- Mg3Ir(CN)3 (space group P63/m): DFT (LDA) magnetic moment per atom 0.00 μB/atom
- Cr2Al2S5 (space group R-3m): DFT-r2SCAN volume per atom 19.6 Å3/atom
- Al2Mg3Bi2Te3 (space group Imm2): DFT-r2SCAN volume per atom 33.1 Å3/atom
- MgHf5V4F30 (space group R-3): r²SCAN+U volumetric mass density 4.45 g/cc, energy relative to competing phases 0 meV per atom
- SrAg2SnSe4 (space group I222): HSEsol magnetic moment per atom 0.00 μB/atom
- HfAuAl (space group P4122), no spin: DFT-r2SCAN volume per atom 17.5 Å3/atom
- KFeBr3 (space group Pnma): r²SCAN+rVV10 magnetic moment per atom 0.00 μB/atom
- Tl2SeO3 (space group Cmc21): DFT-HSE06 theoretical smallest direct band-gap energy Eg,dir 3.27 eV
- CuGaSe2 (space group Pmc21): DFT-HSE06 theoretical smallest direct band-gap energy Eg,dir 1.08 eV, volumetric mass density 5.45 g/cc, energy relative to competing phases 13 meV per atom [expt.: CuGaSe2 (chalcopyrite, I-42d): band gap 1.68 eV, density 5.56 g/cm³]
- YbCl2 (space group Pbca): DFT-r2SCAN volumetric mass density 5.44 g/cc, energy relative to competing phases -20 meV per atom, cohesive energy 4.16 eV/atom [expt.: density 5.27 g/cm³]
- Ba2SrIrO6 (space group C2/m): DFT-PBE enthalpy of formation -2.08 eV/atom
- perovskite TiYO3 (space group Pnma): r²SCAN+U+rVV10 enthalpy of formation -3.61 eV/atom